[r2SCAN+rVV10 with HSE06 band edges] film of Ni(001) on GeO2(0001) (quartz type): n-type Schottky barrier height = 1.70 eV
[r2SCAN+rVV10 with HSE06 band edges] I41/amd YSi2(001) on R-3m RbTmO2(0001) (remark: this method failed a lab check: a barrier's change between two metals on one substrate; 4f levels left out): n-type Schottky barrier height = 4.37 eV, p-type Schottky barrier height = 0.744 eV
[r2SCAN with HSE06 band edges] film of TiSi2 on Ga2AsSb(001) (remark: this method failed a lab check: a barrier's change between two contacts on one III–V crystal; this method failed a lab check: a barrier's change between two nitrides or other such compounds on Si or Ge): n-type Schottky barrier height = 0.0847 eV, p-type Schottky barrier height = 0.327 eV
[r2SCAN with HSE06 band edges] film of Er3Si5 on ZnS(001) (remark: this method failed a lab check: a barrier's change between two contacts on one III–V crystal; this method failed a lab check: a barrier's change between two nitrides or other such compounds on Si or Ge; 4f levels left out): n-type Schottky barrier height = 0.563 eV, p-type Schottky barrier height = 2.80 eV
[r2SCAN+rVV10 with HSE06 band edges] I41md TaP(001) on Pn-3m Ag2O(100) (remark: this method failed a lab check: a barrier's change between two metals on one substrate): n-type Schottky barrier height = -0.0654 eV, p-type Schottky barrier height = 1.10 eV
[r2SCAN+rVV10 with HSE06 band edges] R-3m MoB2(10-14) on Pnma BaCu2Se2(100) (remark: this method failed a lab check: a barrier's change between two metals on one substrate): n-type Schottky barrier height = 1.13 eV, p-type Schottky barrier height = 0.558 eV
[r2SCAN+rVV10 with HSE06 band edges] Pnma NiSi(001) on P63/mmc Na3P(0001) (remark: this method failed a lab check: a barrier's change between two metals on one substrate): n-type Schottky barrier height = -0.163 eV, p-type Schottky barrier height = 1.32 eV
[r2SCAN+rVV10 with HSE06 band edges] MoB2(10-14)/AlGaN2(010) [wurtzite (10-10)] interface (remark: this method failed a lab check: a barrier's change between two metals on one substrate): n-type Schottky barrier height = 1.47 eV, p-type Schottky barrier height = 2.92 eV
[r2SCAN with HSE06 band edges] film of Gd on InAlAs2(001) (remark: this method failed a lab check: a barrier's change between two contacts on one III–V crystal; this method failed a lab check: a barrier's change between two nitrides or other such compounds on Si or Ge; 4f levels left out): n-type Schottky barrier height = 0.456 eV, p-type Schottky barrier height = 0.904 eV
[r2SCAN+rVV10 with HSE06 band edges] film of Pt(111) on rock salt-type SrO(110): n-type Schottky barrier height = 2.43 eV
[r2SCAN+rVV10 with HSE06 band edges] Ti3InN(100)/cubic GeTe(100) interface, fit 3 (remark: this method failed a lab check: a barrier's change between two metals on one substrate): n-type Schottky barrier height = 0.211 eV, p-type Schottky barrier height = 0.0703 eV
[r2SCAN+rVV10 with HSE06 band edges] Yb(100)/CuSbS2(100) interface (remark: this method failed a lab check: a barrier's change between two metals on one substrate): n-type Schottky barrier height = 0.667 eV, p-type Schottky barrier height = 0.973 eV
[r2SCAN+rVV10 with HSE06 band edges] Sb(0001) on SiO2(100) (rutile structure): n-type Schottky barrier height = 2.26 eV
[r2SCAN+rVV10 with HSE06 band edges] P-6m2 WC(10-10) on R-3m BaNiF6(11-20) (remark: this method failed a lab check: a barrier's change between two metals on one substrate): n-type Schottky barrier height = 0.522 eV, p-type Schottky barrier height = 3.46 eV
[r2SCAN+rVV10 with HSE06 band edges] monolayer phosphorene on VTe2 (remark: this method failed a lab check: a barrier's change between two contacts, against spectra): n-type Schottky barrier height = 0.938 eV, p-type Schottky barrier height = 0.579 eV
[r2SCAN+rVV10 with HSE06 band edges] monolayer MoTe2 on Ag(110) (remark: this method failed a lab check: a barrier's change between two contacts, against spectra): n-type Schottky barrier height = 0.404 eV, p-type Schottky barrier height = 0.972 eV
[r2SCAN+rVV10 with HSE06 band edges] P63/mmc Ti3Al(0001) on P-3m1 CaCd2P2(0001) (remark: this method failed a lab check: a barrier's change between two metals on one substrate): n-type Schottky barrier height = 0.490 eV, p-type Schottky barrier height = 1.13 eV
[r2SCAN+rVV10 with HSE06 band edges] Ir(111) on MgO(110) (rock salt structure): n-type Schottky barrier height = 3.37 eV
[r2SCAN+rVV10 with HSE06 band edges] TiAl3(001)/Gd3GaO6(110) interface (remark: this method failed a lab check: a barrier's change between two metals on one substrate; 4f levels left out): n-type Schottky barrier height = 1.73 eV, p-type Schottky barrier height = 3.59 eV
[r2SCAN with HSE06 band edges] film of CoSi on InAlAs2(110) (remark: this method failed a lab check: a barrier's change between two contacts on one III–V crystal; this method failed a lab check: a barrier's change between two nitrides or other such compounds on Si or Ge): n-type Schottky barrier height = 0.446 eV, p-type Schottky barrier height = 0.915 eV
[r2SCAN with HSE06 band edges] film of VN on GaAs(001) (remark: this method failed a lab check: a barrier's change between two contacts on one III–V crystal; this method failed a lab check: a barrier's change between two nitrides or other such compounds on Si or Ge): n-type Schottky barrier height = 0.845 eV, p-type Schottky barrier height = 0.381 eV
[r2SCAN+rVV10 with HSE06 band edges] Pd(100)/Bi2GeO5(110) interface (remark: this method failed a lab check: a barrier's change between two metals on one substrate): n-type Schottky barrier height = 1.53 eV, p-type Schottky barrier height = 2.00 eV
[r2SCAN+rVV10 with HSE06 band edges] Im-3m Mo(110) on P21/c Ca3WO6(001), fit 3 (remark: this method failed a lab check: a barrier's change between two metals on one substrate): n-type Schottky barrier height = 0.896 eV, p-type Schottky barrier height = 3.72 eV
[r2SCAN+rVV10 with HSE06 band edges] I-4 Ni3P(110) on P-3m1 BaMg2Bi2(0001) (remark: this method failed a lab check: a barrier's change between two metals on one substrate): n-type Schottky barrier height = 0.385 eV
[r2SCAN+rVV10 with HSE06 band edges] C2/c Pd5B2(100) on Pmc21 AlGaN2(100) [wurtzite (11-20)] (remark: this method failed a lab check: a barrier's change between two metals on one substrate): n-type Schottky barrier height = 1.97 eV, p-type Schottky barrier height = 2.42 eV
[r2SCAN+rVV10 with HSE06 band edges] Fm-3m Al(100) on Cmc21 Bi2GeO5(110) (remark: this method failed a lab check: a barrier's change between two metals on one substrate): n-type Schottky barrier height = 0.107 eV, p-type Schottky barrier height = 3.43 eV
[r2SCAN+rVV10 with HSE06 band edges] Ca(111)/K2Te(111) interface (remark: this method failed a lab check: a barrier's change between two metals on one substrate): n-type Schottky barrier height = 0.107 eV, p-type Schottky barrier height = 2.67 eV
[r2SCAN+rVV10 with HSE06 band edges] Pt(100)/SiB3(100) interface (remark: this method failed a lab check: a barrier's change between two metals on one substrate): n-type Schottky barrier height = 1.07 eV, p-type Schottky barrier height = 1.12 eV
[r2SCAN+rVV10 with HSE06 band edges] Ho(0001)/Li2CN2(101) interface (remark: this method failed a lab check: a barrier's change between two metals on one substrate; 4f levels left out): n-type Schottky barrier height = 1.14 eV, p-type Schottky barrier height = 3.77 eV
[r2SCAN+rVV10 with HSE06 band edges] Hf5Ge3(10-10)/IrP3(110) interface (remark: this method failed a lab check: a barrier's change between two metals on one substrate): n-type Schottky barrier height = 1.13 eV, p-type Schottky barrier height = -0.436 eV
[r2SCAN+rVV10 with HSE06 band edges] CoSi(110)/Ag3AsS3(11-20) interface (remark: this method failed a lab check: a barrier's change between two metals on one substrate): n-type Schottky barrier height = 0.910 eV, p-type Schottky barrier height = 0.866 eV
[r2SCAN+rVV10 with HSE06 band edges] 1L α-In2Se3 (octahedral In down) supported on Pt(111) (remark: the sheet didn't stay whole; this method failed a lab check: a barrier's change between two contacts, against spectra): n-type Schottky barrier height = -0.105 eV, p-type Schottky barrier height = 1.64 eV